Simulation summary

SevenNet-l3i5 (machine-learned potential) run on Hf3Nb2C5 [#12], B_C (site 3 of 3), 1 out of 15 finished: ΔE_sub = 0.5 eV
PW91 run on InGaP2 [#160], Pb_In (site 1 of 2), 1 out of 8 (remark: doubtful: it includes the strain energy of another functional's geometry) finished: ΔE_sub = 1.5 eV
DFT-PBE run on BiSbTe2 [#156], Mo_Sb (site 3 of 3), 1 out of 9 (remark: doubtful: it includes the strain energy of another functional's geometry) finished: ΔE_sub = 2.9 eV
PET-OMat-S (machine-learned potential) run on HfZrTiN3 [#156], Na_Zr, 1 out of 4 finished: ΔE_sub = 2.1 eV
DFT-PBE run on K2Hg2BiSb [#187], Cd_Hg (next to 3 Sb), 1 out of 8 (remark: doubtful: it includes the strain energy of another functional's geometry) finished: ΔE_sub = -0.1 eV
rev-vdW-DF2 run on InGa3Se4 [#156], P_Se (site 4 of 4), 1 out of 16 finished: ΔE_sub = 1.2 eV
DFT-PBEsol run on Hf4CN3 [Pm-3m], B substituting for C, 1 in 4 finished: ΔE_sub = 0.7 eV
SevenNet-l3i5+D3(BJ) (machine-learned potential) run on GaAl2F9 [#65], S_F (site 4 of 4), 1 out of 18 finished: ΔE_sub = 7.3 eV